{"compound": "Ta(HN(CH3)2)(N(CH3)2)3N adsorbed on N-terminated ε-TaN(10-11)", "method": "rev-vdW-DF2", "shortest Ta–N bond length between adsorbate and surface [Å]": 2.17, "shortest bond from adsorbate Ta to surface Ta [Å]": 3.00, "shortest N–Ta bond length between adsorbate and surface [Å]": 2.04, "max. Ta-N bond length (adsorbate) [Å]": 2.41, "max. C-N bond length (adsorbate) [Å]": 1.48}
{"compound": "the gas-phase dissociation Nb(SH)⁺ → Nb⁺ + SH", "method": "ωB97M-V//ωB97X-D3(BJ)", "remark": "not checked against measurements; an atom's spin-orbit lowering may be too small", "ΔE_diss(0 K) [eV]": 3.19}
{"compound": "gas-phase reaction Hf(N(CH3)2)4 + cyclo[CH2SiH2CH2SiH2] → Hf(CH2SiH2CH2SiH2N(CH3)2)(N(CH3)2)3", "system": "second reactant: a molecular model of a carbosilane ring of two Si; surface modeled: a low-k organosilicate", "method": "PW6B95-D3(BJ)//ωB97X-D3(BJ)", "remark": "not checked against measurements; the new group bends back onto the metal, which a surface may not allow", "ΔH_r(T = 298 K) [kJ mol⁻¹]": -80.3}
{"compound": "amorphous In-Ga-Zn oxide (In:Ga:Zn = 2:1:2)", "system": "O atom (bonded to 1 Ga and 3 Zn; 3.23 Å from the defect) at an O vacancy holding one H (charge +1; as H on metal; the missing O was bonded to 1 In, 1 Ga and 1 Zn; nearest metals Ga at 1.8 Å, Zn at 1.9 Å, In at 2.2 Å, In at 3.5 Å and Ga at 3.5 Å)", "method": "r2SCAN", "remark": "such values missed their lab check; a learned potential made the glass", "C_Q (e²qQ/h) of ¹⁷O [MHz]": 1.00, "electric field gradient asymmetry parameter": 0.79}